Computed values

## PbCo2Cl6 (space group C2/m)
r2SCAN+U+rVV10 shifted to the HSE06 gap results
n (E ∥ b, λ = 589 nm): 1.89
principal refractive index at 589 nm (axis inclined 10° to c): 1.91
index of refraction at 589 nm approximately perpendicular to the bc-plane: 1.93

## SrCe2PN5 (space group I4/mcm)
r2SCAN shifted to the HSE06 gap results
index of refraction at 589 nm for light polarized perpendicular to the c-axis: 4.04
c-axis refractive index at 589 nm: 3.50

## La2TiN3H (space group Immm)
r2SCAN shifted to the HSE06 gap results
RI at 589 nm (along a): 3.15
n (E ∥ b, λ = 589 nm): 3.49
c-axis refractive index at 589 nm: 4.43

## AgSbH2Cl8 (space group C2/m)
r2SCAN+rVV10 shifted to the HSE06 gap results
n (E ∥ b, λ = 589 nm): 1.84
RI at 589 nm (along a): 1.86
c-axis refractive index at 589 nm: 1.94

## LaCuBr4 (space group C2/c)
r2SCAN+rVV10 shifted to the HSE06 gap results
index of refraction at 589 nm approximately perpendicular to the bc-plane: 1.99
principal refractive index at 589 nm (axis inclined 5° to c): 2.05
n (E ∥ b, λ = 589 nm): 2.08

## (CH3NH3)2AgRuCl6 (space group P-1)
r2SCAN+rVV10 shifted to the HSE06 gap results
589 nm refractive index along an indicatrix axis inclined at 43° to b: 1.87
principal refractive index at 589 nm (axis inclined 20° to c): 1.97
refractive index for 589 nm light polarised at an angle of 16° to the a-axis: 1.99

## LaYNBr3 (space group C2/m)
r2SCAN+rVV10 shifted to the HSE06 gap results
refractive index for 589 nm light polarised at an angle of 17° to the a-axis: 2.09
n (E ∥ b, λ = 589 nm): 2.12
principal refractive index at 589 nm (axis inclined 47° to c): 2.17

## As2Se3 (space group P-3m1)
r2SCAN+rVV10 shifted to the HSE06 gap results
index of refraction at 589 nm for light polarized perpendicular to the c-axis: 7.19
c-axis refractive index at 589 nm: 6.50
experiment: As2Se3 (amorphous): refractive index = 2.7728 (at 12000 nm); As2Se3 (phase not stated): refractive index = 2.9 (single crystal, at 20000 nm, along c)

## SrAlPuO6 (space group P-31c)
r2SCAN shifted to the HSE06 gap results
index of refraction at 589 nm for light polarized perpendicular to the c-axis: 2.30
c-axis refractive index at 589 nm: 2.07

## Na2BaU2S7 (space group I4/mmm)
r2SCAN+rVV10 shifted to the HSE06 gap results
index of refraction at 589 nm for light polarized perpendicular to the c-axis: 3.74
c-axis refractive index at 589 nm: 3.09

## Ag2CdSiTe4 (space group I-42m)
r2SCAN+rVV10 shifted to the HSE06 gap results
index of refraction at 589 nm for light polarized perpendicular to the c-axis: 3.34
c-axis refractive index at 589 nm: 3.59

## Ca2GaRuO6 (space group P21/c)
r2SCAN shifted to the HSE06 gap results
refractive index for 589 nm light polarised at an angle of 55° to the a-axis: 2.50
principal refractive index at 589 nm (axis inclined 27° to c): 2.53
589 nm refractive index along an indicatrix axis inclined at 25° to b: 2.59

## C34H26 (space group P-1)
r2SCAN+rVV10 shifted to the HSE06 gap results
589 nm refractive index along an indicatrix axis inclined at 36° to b: 1.70
principal refractive index at 589 nm (axis inclined 23° to c): 2.07
refractive index for 589 nm light polarised at an angle of 32° to the a-axis: 2.88

## Ba2CuO2I (space group P21/m)
r2SCAN+rVV10 shifted to the HSE06 gap results
refractive index for 589 nm light polarised at an angle of 15° to the a-axis: 1.92
principal refractive index at 589 nm (axis inclined 16° to c): 1.95
n (E ∥ b, λ = 589 nm): 1.97

## C12H9BrN4O (space group P-1)
r2SCAN+rVV10 shifted to the HSE06 gap results
589 nm refractive index along an indicatrix axis inclined at 30° to b: 1.55
refractive index for 589 nm light polarised at an angle of 28° to the a-axis: 1.98
principal refractive index at 589 nm (axis inclined 36° to c): 2.51

## Np2O2Se (space group P-3m1)
r2SCAN shifted to the HSE06 gap results
index of refraction at 589 nm for light polarized perpendicular to the c-axis: 3.53
c-axis refractive index at 589 nm: 3.39

## Tl2Cu2HfS4 (space group C2/m)
r2SCAN shifted to the HSE06 gap results
principal refractive index at 589 nm (axis inclined 4° to c): 3.30
n (E ∥ b, λ = 589 nm): 3.39
index of refraction at 589 nm approximately perpendicular to the bc-plane: 3.56

## C7H7NO2S (space group P21/c)
r2SCAN+rVV10 shifted to the HSE06 gap results
refractive index for 589 nm light polarised at an angle of 54° to the a-axis: 1.70
principal refractive index at 589 nm (axis inclined 22° to c): 2.21
n (E ∥ b, λ = 589 nm): 2.84

## chromium vanadate (space group Imma)
r2SCAN+U shifted to the HSE06 gap results
RI at 589 nm (along a): 2.88
n (E ∥ b, λ = 589 nm): 2.81
c-axis refractive index at 589 nm: 2.49

## Rb2RhCl4F2 (space group C2/m)
r2SCAN+rVV10 shifted to the HSE06 gap results
index of refraction at 589 nm approximately perpendicular to the bc-plane: 1.24
principal refractive index at 589 nm (axis inclined 9° to c): 1.71
n (E ∥ b, λ = 589 nm): 1.82

## Cs2CuHgBr6 (space group I4/mmm)
r2SCAN+rVV10 shifted to the HSE06 gap results
index of refraction at 589 nm for light polarized perpendicular to the c-axis: 2.20
c-axis refractive index at 589 nm: 2.27

## NaCuHg2F8 (space group Cmmm)
r2SCAN shifted to the HSE06 gap results
RI at 589 nm (along a): 2.06
n (E ∥ b, λ = 589 nm): 2.01
c-axis refractive index at 589 nm: 1.89

## CuMn4O8 (space group C2/m)
r2SCAN+U shifted to the HSE06 gap results
refractive index for 589 nm light polarised at an angle of 8° to the a-axis: 2.30
RI at 589 nm (close to the ab-plane normal): 2.43
n (E ∥ b, λ = 589 nm): 2.56

## Fr2SnO3 (space group Cmcm)
r2SCAN shifted to the HSE06 gap results
RI at 589 nm (along a): 1.90
n (E ∥ b, λ = 589 nm): 1.90
c-axis refractive index at 589 nm: 1.92